Simulation summary

## monoclinic yttrium orthotantalate (#12), -3% uniaxial strain along [100], other dimensions held
PET-OMAD-S (machine-learned potential) results
energy relative to the unstrained structure: 10.48 meV per atom
tension-positive uniaxial stress: -7.544 GPa

## tetragonal Sr$_{2}$PtTeO$_{6}$ (#87), +0.75% biaxial strain in the (100) plane
SevenNet-l3i5 (machine-learned potential) results
energy relative to the unstrained structure: 0.909 meV per atom
average in-plane stress (σ$_{xx}$ + σ$_{yy}$)/2 (tensile > 0): 1.386 GPa

## trigonal InAl$_{5}$N$_{6}$ (#156), +1.8% shear strain between [0001] and [11-20]
MACE-MPA-0 (machine-learned potential) results
energy relative to the unstrained structure: 0.837 meV per atom
shear stress: 1.303 GPa

## In2PAs (I-42d), +1.5% uniaxial strain along [001]
PET-MAD-S 1.6 (machine-learned potential) results
energy relative to the unstrained structure: 1.130 meV per atom
tension-positive uniaxial stress: 0.811 GPa

## monoclinic Ti$_{7}$TaSiC$_{3}$ (#8), +1.5% shear strain between [001] and [010]
PET-OMAD-S (machine-learned potential) results
energy relative to the unstrained structure: 0.058 meV per atom
shear stress: 0.092 GPa

## CuPt-ordered Ga2PAs (R3m), +2% biaxial strain in the (0001) plane
GFN1-xTB (tight binding) results
energy relative to the unstrained structure: 7.330 meV per atom
average in-plane stress (σ$_{xx}$ + σ$_{yy}$)/2 (tensile > 0): 2.474 GPa

## ScIn3O6 (R3), -2% uniaxial strain along [11-20]
LDA results
energy relative to the unstrained structure: 3.059 meV per atom
tension-positive uniaxial stress: -3.789 GPa

## rhombohedral SiC$_{3}$ (#160), +1.5% biaxial strain in the (0001) plane, other dimensions held
GFN1-xTB (tight binding) results
energy relative to the unstrained structure: 7.485 meV per atom
average in-plane stress (σ$_{xx}$ + σ$_{yy}$)/2 (tensile > 0): 9.318 GPa

## orthorhombic Hf$_{2}$SnGeO$_{8}$ (#65), -0.75% biaxial strain in the (010) plane
PET-MAD-S 1.6 (machine-learned potential) results
energy relative to the unstrained structure: 2.673 meV per atom
average in-plane stress (σ$_{xx}$ + σ$_{yy}$)/2 (tensile > 0): -4.993 GPa

## tetragonal K$_{4}$SrSe$_{2}$F$_{2}$ (#123), +2.4% uniaxial strain along [001]
LDA results
energy relative to the unstrained structure: 0.315 meV per atom
tension-positive uniaxial stress: 0.112 GPa

## trigonal ordered Mg$_{0.5}$Zn$_{0.5}$O (#156), -3% biaxial strain in the (0001) plane
PBEsol results
energy relative to the unstrained structure: 14.75 meV per atom
average in-plane stress (σ$_{xx}$ + σ$_{yy}$)/2 (tensile > 0): -6.732 GPa

## monoclinic Ti$_{4}$CN$_{3}$ (#12), -0.8% uniaxial strain along [100]
GFN1-xTB (tight binding) results
energy relative to the unstrained structure: 0.512 meV per atom
tension-positive uniaxial stress: -2.422 GPa

## TiHfCN (R3m), -0.5% uniaxial strain along [11-20]
PET-MAD-S 1.6 (machine-learned potential) results
energy relative to the unstrained structure: 0.417 meV per atom
tension-positive uniaxial stress: -2.239 GPa

## TaNbP2 (Imm2), +3% biaxial strain in the (001) plane
rev-vdW-DF2 results
energy relative to the unstrained structure: 33.21 meV per atom
average in-plane stress (σ$_{xx}$ + σ$_{yy}$)/2 (tensile > 0): 10.72 GPa

## orthorhombic Cd$_{3}$F$_{2}$Br$_{2}$Cl$_{2}$ (#69), -0.5% uniaxial strain along [001]
PBE results
energy relative to the unstrained structure: 0.103 meV per atom
tension-positive uniaxial stress: -0.157 GPa

## monoclinic TaWTiN$_{3}$ (#8), -0.5% uniaxial strain along [010]
PBE results
energy relative to the unstrained structure: 0.521 meV per atom
tension-positive uniaxial stress: -2.753 GPa

## 3R-tungsten(IV) sulfide (#160), -0.8% uniaxial strain along [11-20]
optB88-vdW results
energy relative to the unstrained structure: 0.834 meV per atom
tension-positive uniaxial stress: -1.829 GPa

## rhombohedral ordered In$_{1.5}$Ga$_{0.5}$O$_{3}$ (#146), -2.4% uniaxial strain along [0001]
PET-MAD-S 1.6 (machine-learned potential) results
energy relative to the unstrained structure: 4.080 meV per atom
tension-positive uniaxial stress: -4.587 GPa

## hexagonal manganese monotelluride (#194), +2.4% biaxial strain in the (0001) plane
MACE-MPA-0 (machine-learned potential) results
energy relative to the unstrained structure: 5.977 meV per atom
average in-plane stress (σ$_{xx}$ + σ$_{yy}$)/2 (tensile > 0): 1.644 GPa

## tetragonal AgCu$_{11}$Al$_{4}$ (#115), +0.5% biaxial strain in the (001) plane
PET-OMAD-S (machine-learned potential) results
energy relative to the unstrained structure: 0.194 meV per atom
average in-plane stress (σ$_{xx}$ + σ$_{yy}$)/2 (tensile > 0): 0.487 GPa

## hexagonal TaW$_{3}$S$_{6}$Te$_{2}$ (#187), +3% biaxial strain in the (0001) plane, other dimensions held
PBE+D3(BJ) results
energy relative to the unstrained structure: 25.28 meV per atom
average in-plane stress (σ$_{xx}$ + σ$_{yy}$)/2 (tensile > 0): 6.819 GPa

## LaSO (Cmce), +1.5% uniaxial strain along [100], other dimensions held
PBEsol results
energy relative to the unstrained structure: 1.868 meV per atom
tension-positive uniaxial stress: 2.103 GPa

## GeSiN2O (Cm), -2.25% biaxial strain in the (001) plane
PBE results
remark: doubtful
energy relative to the unstrained structure: 12.10 meV per atom

## rhombohedral elemental antimony (#166), -1% uniaxial strain along [11-20]
PBEsol results
energy relative to the unstrained structure: 0.644 meV per atom
tension-positive uniaxial stress: -0.582 GPa

## orthorhombic TiTaRe$_{2}$ (#47), +2% biaxial strain in the (010) plane
PET-OMAD-S (machine-learned potential) results
energy relative to the unstrained structure: 12.04 meV per atom
average in-plane stress (σ$_{xx}$ + σ$_{yy}$)/2 (tensile > 0): 6.211 GPa

## cubic barium metatitanate (#221), -4.5% biaxial strain in the (001) plane
PBE results
energy relative to the unstrained structure: 60.90 meV per atom
average in-plane stress (σ$_{xx}$ + σ$_{yy}$)/2 (tensile > 0): -17.87 GPa

## tetragonal CuZn$_{2}$GaS$_{4}$ (#121), -0.75% uniaxial strain along [001]
PET-OMat-S (machine-learned potential) results
energy relative to the unstrained structure: 0.198 meV per atom
tension-positive uniaxial stress: -0.438 GPa

## indium(II) sulfide, isolated sheet, -1.5% uniaxial strain in its plane, at right angles to a shortest lattice vector
PBEsol results
energy relative to the unstrained structure: 1.619 meV per atom
uniaxial stress as force per unit width (positive for tension): -0.876 N/m

## anatase titanium(IV) oxide (#141), +1.6% biaxial strain in the (100) plane
CHGNet 0.3.0 (machine-learned potential) results
energy relative to the unstrained structure: 3.239 meV per atom
average in-plane stress (σ$_{xx}$ + σ$_{yy}$)/2 (tensile > 0): 2.857 GPa

## ZnCdBi4O12 (Pm), -1.6% biaxial strain in the (100) plane
PBE results
energy relative to the unstrained structure: 3.946 meV per atom
average in-plane stress (σ$_{xx}$ + σ$_{yy}$)/2 (tensile > 0): -2.573 GPa

## rhombohedral ordered Na$_{0.6}$Li$_{0.4}$F (#166), +4.5% uniaxial strain along [0001]
PET-MAD-S 1.6 (machine-learned potential) results
energy relative to the unstrained structure: 6.357 meV per atom
tension-positive uniaxial stress: 4.414 GPa

## tetragonal InGa$_{5}$Sc$_{2}$N$_{8}$ (#111), -2% uniaxial strain along [001]
GFN1-xTB (tight binding) results
energy relative to the unstrained structure: 1.315 meV per atom
tension-positive uniaxial stress: -1.730 GPa